MoFeCoGe [F4̄3m] by r2SCAN+rVV10 => density of states within about 0.2 eV of the Fermi level 0.606 states/eV per atom, mean Fermi velocity 2.944 10⁵ m/s, spin polarisation near the Fermi level 88.17 %, largest spin moment on one atom 1.401 μB